Computed values

crystal & space group & case & theory & remark & total spin magnetic moment of the cell [μB] & maximum local spin moment [μB] \\
\hline
SnSi$_3$O$_8$ & #65 & B incorporated on the Si sublattice (B$_{\mathrm{Si}}$) (site 1 of 2), 1/6 substitution & DFT (LDA) & doubtful: the moment doesn't fit the electron count, so bands are partly filled on this k-mesh & 0.678 & 0.172 \\